First-principles data

Calculations on the decomposition of surface-bound N₂H₄ to surface-bound NH₂NH and H on Mo(321) with 3.0 coadsorbed (CH₃)₃CN per nm² (slab area 1.67 × 10⁻¹⁴ cm² per cell) with optB88-vdW//rev-vdW-DF2 (remark: the same calculation in rev-vdW-DF2 missed its lab check on clean surfaces' barriers; the layer has a lower arrangement that the search missed; the search may have missed a lower arrangement of the layer) yield an activation energy (Ea) relative to the adsorbed reactant state of 0.62 eV.
With TASK on r2SCAN geometries, we obtain for AlP (F-43m) with O replacing 1.56% of the P atoms (3.8×10²⁰ cm⁻³) (non-SOC calculation, ordered array of charge-neutral dopants, undoped r2SCAN cell parameters, dopant point group 3m) (remark: not checked against measurements) a folding-corrected conduction band slope dE/dk relative to the undoped band's, at the energy one electron per dopant would fill up to of 0.96, a Bloch spectral weight of the unfolded CB where EF would lie if each dopant donated one electron of 85 %, a projection of the conduction band onto O atoms at the Fermi energy for one electron per dopant atom of 1.8 % and a replaced-atom character of the undoped conduction band at the energy corresponding to a filling of one electron per dopant of 0.8 %.
With r2SCAN + T-matrix and Boltzmann transport, we obtain for interstitial C in β-Ga2O3 (space group C2/m) (charge +4, no free-carrier scattering, 1e20 defects/cm³, averaged over directions) (remark: this method missed its lab check on dopants that give free carriers; the defect's scattering is probably a little low) a κ_lat(200 K) of 12.3 W/(m K), a κ_lat(400 K) of 7.85 W/(m K) and a κ_lat(600 K) of 5.91 W/(m K).
Calculations on subsurface interstitial O under the Si-terminated hexagonal MoSi₂(10-11) surface (oxygen overlayer of 5.6 atoms/nm² (4 per cell), most loosely bound atom at its most stable interstitial site within a depth of 2.15 Å, others left adsorbed) with rev-vdW-DF2 (remark: this method missed its lab check on pure metals) yield a relative energy vs. surface O of 1.87 eV.
Calculations on the etch step *GaF2 + *N + HF(g) + H2O(g) → *GaF2-F + *N-H + H2O(g), where F is shared with Ga (HF splitting its H-F bond over GaF2 and N, with H2O as the proton's relay) on GaN(0001), with three F for every four top Ga atoms (1.05 nm² cell) with RPBE//r2SCAN+rVV10 (remark: not checked against measurements; other bonds change too; the polar slab has an unscreened field) yield a reaction energy from the separated reactants to the separated products of 0.04 eV.
Calculations on Mn on the Al site (Mn_Al) in aluminum nitride (charge 0, spin 2, about C3v symmetry, nucleus: Al with 4 N at 1.89 to 1.90 Å, 4.35 Å from the atom with the most spin, mean of 3 alike) with DD-PBE0 on HSE06 geometries yield a ²⁷Al nuclear quadrupole coupling constant (NQCC) of 1.60 MHz and a ∫(ρ↑ − ρ↓) dV over the atom's Voronoi cell of 0.000 electrons.
Calculations on an O atom (bonded to 3 Zn; 3.73 Å from the defect) at an O vacancy with one H 2.9 Å away (charge -1; as H on metal; the missing O was bonded to 4 Zn; the metals nearest to the vacant site are Zn at 1.1 Å, Zn at 1.6 Å, Zn at 2.2 Å, Zn at 3.2 Å and Zn at 3.3 Å) in amorphous mixed oxide of indium, gallium and zinc in the atomic proportions 1:1:4 with LAK on r2SCAN geometries (remark: such values missed their lab check; a learned potential made the glass; metals trap two of the electrons, and in HSE06 such forms are almost never as stable as charge +1; includes a lasting rearrangement of the glass) yield a C_Q (e²qQ/h) of ¹⁷O of 3.94 MHz.
With B2GP-PLYP-D3(BJ)//ωB97X-D3(BJ), we obtain for the gas-phase dissociative ionization e⁻ + FeCp(SiH3)(CO) → Fe(SiH3)(CO)⁺ (rearranged) + Cp + 2 e⁻ (remark: not checked against measurements; spin-contaminated; a ground state's spin is unsure) a thermodynamic threshold energy at 0 K of 11.13 eV.
Calculations on a Ga atom (neighbours O at 1.84, 1.89 and 1.90 Å; H at 1.53 Å; nearest metal Zn at 2.83 Å; 1.53 Å from the defect) at an O vacancy holding one H (charge +1; as H on metal; the missing O was bonded to 3 Ga; nearest metals Ga at 1.7 Å, Ga at 2.7 Å, Ga at 2.8 Å, Ga at 3.1 Å and Ga at 3.4 Å) in amorphous Ga-Zn oxide (Ga:Zn = 5:1) with LAK ΔSCF on r2SCAN geometries (remark: not checked against measurements; a learned potential made the glass; without the cell's charged background, about 0.2 eV higher per unit of positive charge) yield a Ga 2p chemical shift in binding energy, referenced to the average of all Ga sites in the defect-free film of -0.12 eV.
Calculations on the etch step (*Ge)GeF3 + F(g) → *Ge• + GeF4(g) (F• breaking the last Ge-Ge back bond; once the site has reacted with 2 F2) on F-terminated Ge(111) with one F per top-layer Ge atom (periodic surface cell, 1.25 nm² in area) with rev-vdW-DF2//r2SCAN+rVV10 (remark: not checked against measurements; an adsorbed atom starts beneath the surface; its electronic state is in doubt) yield a reaction energy from the separated reactants to the separated products of -3.42 eV, an E(adsorbed products) − E(separated reactants) of -3.75 eV and a product desorption energy of 0.33 eV.
Calculations on H_i in a-In-Si-O (In:Si = 5:1) (mean over samples) with HSE06 hybrid DFT (remark: a learned potential made the glass; the activation energy is too high, to judge by measurements on In-Ga-Zn oxides) yield a percolation threshold energy for long-range hopping above the most stable site, charge state +1 of 1.38 eV.
With r2SCAN on HSE06 geometries, we obtain for the Sc-N pair (Sc_Hf–N_O) in ferroelectric orthorhombic hafnium oxide (charge +3, spin 1/2, on the O site with 3 Hf at a mean 2.10 Å, about C1 symmetry, nucleus: O with 1 N at 1.35 Å, 1 Sc at 2.27 Å and 2 Hf at 2.30 to 2.43 Å, 1.35 Å from the atom with the most spin) (remark: the electron may be partly the host's own) a ¹⁷O CQ of -12.4 MHz and a ∫(ρ↑ − ρ↓) dV over the atom's Voronoi cell of 0.145 electrons.
Calculations on Pd on the C site (Pd_C) in orthorhombic silicon carbodiimide nitride (space group Aea2) with HSE06 hybrid DFT (remark: the carriers may be the host's own; a charge may not be stable; a further charge may be stable) yield a q_max (stable charge states) of 2 e and a lower end of the stable charge-state range of -3 e.
Calculations on Sb on the Zr site (Sb_Zr) in orthorhombic zirconium disilicide (space group Cmcm) with optB86b-vdW on r2SCAN geometries (remark: not checked against measurements) yield a solution energy of Sb relative to bulk Sb and bulk Zr of 5.06 eV.
Calculations on the (011) twin boundary of MnP-structure NiSi doped with O on an interstitial site (lowest-energy site, one solute atom per 0.66 nm²) with r2SCAN meta-GGA yield an O solute charge from Bader analysis of -1.77 e.
With transition-state theory on r2SCAN+rVV10, we obtain for the Ti monomer at an A step (square microfacet) on Os(0001) (remark: this method missed its lab check on barriers) an on-terrace surface-diffusion hopping rate per path at 25 °C of 460000 s⁻¹, an on-terrace surface-diffusion hopping rate per path at 100 °C of 1.1e+07 s⁻¹, an on-terrace surface-diffusion hopping rate per path at 250 °C of 4.3e+08 s⁻¹ and an on-terrace surface-diffusion hopping rate per path at 400 °C of 3.3e+09 s⁻¹.
With optB88-vdW//rev-vdW-DF2, we obtain for the reaction H2* → 2 H* on Ru/Si-terminated CsCl-type RuSi(110) precovered with 14.4 H per nm² (0.97 nm² cell) (remark: the same calculation in rev-vdW-DF2 missed its lab check on clean surfaces' barriers; getting through the layer probably has a higher barrier) an activation energy (Ea) relative to the adsorbed reactant state of 0.24 eV, an Ea,rev (from separately adsorbed products) of 0.08 eV and a TS energy vs. gas-phase reactant of 0.16 eV.
Calculations on Nb3Al (space group Pm-3n) with PBEsol + non-self-consistent spin-orbit coupling on rescaled r2SCAN geometries (remark: not checked against measurements) yield a ballistic conductance per cross-sectional area of the bulk crystal for [1-10] transport at 300 K of 0.935 ×10¹⁵ S/m².
Calculations on a Ga atom (bonded to 5 O; 3.91 Å from the defect) at an O vacancy (charge 0; the missing O was bonded to 2 In and 1 Ga; nearest metals Ga at 1.5 Å, In at 1.9 Å, In at 2.4 Å, In at 3.2 Å and Ga at 3.3 Å) in amorphous In-Ga-O with In:Ga = 2:1 with r2SCAN meta-GGA (remark: not checked against measurements; a learned potential made the glass; with the core hole its sign may differ) yield a Ga 1s binding energy shift without final-state effects, relative to the Ga average in the defect-free film of -0.20 eV and an initial-state gallium 1s core-electron binding energy minus that of the same atom without the defect of 0.14 eV.
With DD-r2SCAN, we obtain for Ga on the As site (Ga_As) in gallium arsenide (N↑ − N↓ equivalent to 3 μB at q = +1 and 2 μB at q = 0) (remark: the spin is unsure) an ε(0/+) − Ev of 0.09 eV and an Ec − ε(0/+) of 1.26 eV.
With harmonic transition-state theory on optB88-vdW//rev-vdW-DF2, we obtain for the reaction Ir(MeCp)(cod)* + H* → Ir(cod)* + MeCpH* on Ir(100) (MeCpH: 1-methylcyclopentadiene, cod: 1,5-cyclooctadiene) (remark: the same calculation in rev-vdW-DF2 missed its lab check on barriers; the path may rise further; only an estimate, as no saddle converged) a log10(kf/s⁻¹) at 200 °C, per site at unit coverages of 10.6, a log10(kf/s⁻¹) at 300 °C, per site at unit coverages of 10.8, a log10(kf/s⁻¹) at 400 °C, per site at unit coverages of 10.9 and a log₁₀(k_−1/s⁻¹), reverse step, per site with θ = 1 for each reacting adsorbate, T = 300 °C of -16.7.
Calculations on the etch step (*O)3SiF + HF(g) + HF(g) → (*O)2SiF2 + *OH + HF(g) (HF breaking the Si-O back bond, with a second HF as the proton's relay) on hydroxylated α-cristobalite SiO₂(101) with 4.9 single silanols per nm² (periodic surface cell, 1.63 nm² in area) with RPBE//r2SCAN+rVV10 (remark: not checked against measurements; a better way to the gas may need less) yield a product desorption energy of 0.11 eV.
With RPBE//r2SCAN+rVV10, we obtain for the ligand transfer F* + BCl3 → Cl* + BFCl2, which hands Cl to a top Mg atom (originally bonded to 5 F) on MgF₂(110) surface (periodic surface cell, 1.58 nm² in area) (remark: not checked against measurements) a ΔE of the deepest bound state found vs. the separated reactants of 0.03 eV.
Calculations on the rupture of the Si–N linkage of Si(NHSiH₃)(NH₂)₂–NH₂ (a molecular model of silicon nitride) by H₃PO₄ and H₃O⁺ acting together in water (3 additional explicit water molecules, 1 M preassociated etchant, alternative associative pathway, not the lowest path found) with ωB97M-V/C-PCM//B3LYP-D4 (remark: this method missed its lab check; ωB97M-V's Si-N barriers are far below those from measured etch rates) yield a ΔG‡ at 25 °C (maximum rise in G from the reactants or any prior minimum) of 33.9 kJ mol⁻¹.
Calculations on Ca on the Al site (Ca_Al) in α-aluminum fluoride (dopant-favourable growth limit, (Δμ_Ca, Δμ_Al) = (-10.54, -12.23) eV with respect to the elements) with r2SCAN with HSE06 band edges (remark: not converged with the cell's size; not checked against measurements) yield a defect formation energy ΔHD,q (q = -1, EF = EV) of 5.56 eV and a formation energy for EF in the middle of the band gap of 0.30 eV.
Calculations on Cd on In's site next to P on In's site in zinc-blende InP (space group F-43m) (charge -1, atom: Cd with 4 P at 2.53 to 2.63 Å, part of the defect) with PBEsol ΔSCF on r2SCAN geometries (remark: such values missed their lab check, which had only other elements; one k-point can split like atoms by about 0.3 eV) yield a Cd 3d core-level binding energy shift relative to substitutional Cd on the In site in charge state -1 of 0.15 eV.
With harmonic transition-state theory on RPBE//rev-vdW-DF2, we obtain for the reaction Zr(cyclo[C(CH3)CHCCHCH])* → Zr* + cyclo[C(CH3)CHCCHCH]* on Al-terminated D023-ZrAl3(110) a log₁₀ of the forward rate constant kf (s⁻¹) at 200 °C of -11.3, a log₁₀ of the forward rate constant kf (s⁻¹) at 300 °C of -7.0, a log₁₀ of the forward rate constant kf (s⁻¹) at 400 °C of -4.0 and a log₁₀(k_−1/s⁻¹), reverse step, per site with θ = 1 for each reacting adsorbate, T = 300 °C of 5.8.
Calculations on an O atom (bonded to 1 Al at 1.77 Å, 1 Hf at 1.99 Å and 1 Ti at 2.04 Å; bonded to the added Al; 2.0 Å into the monoclinic HfO2(010) from the electrode's outer plane) at Al on Hf's site (3.3 Å into the monoclinic HfO2(010) from the electrode's outer plane) in a stack of (010)-oriented monoclinic HfO₂ between two (001)-oriented TiN electrodes with LAK ΔSCF on r2SCAN geometries (remark: atoms' shifts narrowly missed their lab check; one small model of the interface; the stack has a lower, rebuilt form; the oxide's binding energies are probably too high) yield an O 1s BE (vs. EF, calibrated to one measured line) of 530.80 eV.
With r2SCAN meta-GGA, we obtain for an O atom (bonded to 1 In, 1 Ga and 2 Zn; to 1 In and 2 Zn without the defect; 3.21 Å from the defect) at interstitial H (charge +1; as a hydroxyl; nearest metals Zn at 2.4 Å, Zn at 2.5 Å, Zn at 2.5 Å, In at 2.6 Å and In at 3.0 Å) in amorphous mixed oxide of indium, gallium and zinc in the atomic proportions 2:1:2 (remark: not checked against measurements; a learned potential made the glass; includes a lasting rearrangement of the glass; without the cell's charged background, about 0.2 eV higher per unit of positive charge; with the core hole its sign may differ) an O 1s binding energy shift without final-state effects, relative to the O average in the defect-free film of -0.28 eV and an initial-state oxygen 1s core-electron binding energy minus that of the same atom without the defect of 0.50 eV.
Calculations on a Br atom (in Br3Sn; bonded to Sn, and to Zn of the surface; one of 2 alike) of the adsorbed product of the step O-H* + SnBr4 → O-SnBr3* + HBr on hydroxylated wurtzite ZnO(0001), with 5.6 bridging OH per nm² (coverage 0.92 per nm²) with r2SCAN on r2SCAN+rVV10 geometries (remark: the slab has an unscreened polarization field; the product may have lower forms) yield a ground-state partial charge on Br from Bader analysis of -0.60 e, a final-state Bader charge of Br, including the core-hole charge of 0.05 e, a core-hole-induced increase in the adsorbate's Bader electron count (overestimates CT) of 0.26 and an initial-state Br 3d5/2 CLS range over like atoms (max − min) of 0.17 eV.
Calculations on Ni on the Si site (Ni_Si) in zincblende SiGe (space group F-43m) (an ordered alloy, charge +1, spin 1/2, about C3v symmetry, nucleus: Ni with 4 Ge at 2.31 to 2.35 Å, part of the defect and with the most spin) with HSE06 hybrid DFT (remark: transition-metal guests' couplings missed their lab check; sensitive to the k-mesh; much of the isotropic part may be the PAW potential's error; rough, as it's sensitive to the k-mesh; the orbital term is left out, and may be large) yield a smallest-magnitude principal value of the ⁶¹Ni hyperfine tensor of -20.9 MHz, an intermediate-magnitude principal value of the ⁶¹Ni hyperfine tensor of 58.9 MHz, a ⁶¹Ni A-tensor principal value of greatest magnitude of 58.9 MHz and a core-electron contribution to the isotropic hyperfine constant A_iso of nickel-61 of 51.6 MHz.
With r2SCAN with half a core hole, we obtain for an O atom (neighbours Ga at 1.81 Å (which has 4 O), Zn at 1.92 Å (5 O), Zn at 1.94 Å (4 O)) in amorphous mixed oxide of indium, gallium and zinc in the atomic proportions 1:3:6 (melt-quench model no. 6, without defects, 1 eV smearing, energy calibration from the experimental ZnO peak position) (remark: such values missed their lab check; a learned potential made the glass) a X-ray absorption onset E_onset at the O K edge (0.25 Mb criterion) of 532.29 eV, a center of mass of the O K-edge XAS spectrum between 528 and 548 eV of 539.07 eV, an O K-edge XANES peak energy (peak 1 of 2) of 537.0 eV and an O K-edge absorption peak energy (2nd of 2 peaks) of 542.1 eV.